Task: estimate the B3LYP-D4/C-PCM result for the second transition state in the aqueous cleavage of the Si-N bond of Si(OSiH3)2(NH2)-NHSiH3 (a cluster model of silicon oxynitride) by two HF (3 further explicit waters, etchant at 1 mol/L, its parts already together, associative path; at this point: 2 H transfers).
Answer: Si-N distance (bond to the leaving group) 1.786 Å and magnitude of the imaginary frequency 969 cm-1

Q: What does B3LYP-D4/C-PCM give for the second intermediate in the aqueous cleavage of the Si-N bond of Si(SiH3)2(NH2)-NHSiH3 (a cluster model of silicon-rich nitride) by water (3 further explicit waters, in pure water, associative path; at this point: adduct)?
A: The Si-N distance (bond to the leaving group) is 2.138 Å, the Si-O distance (new bond) is 1.646 Å and the angle between the new bond and the bond to the leaving group is 87 degrees.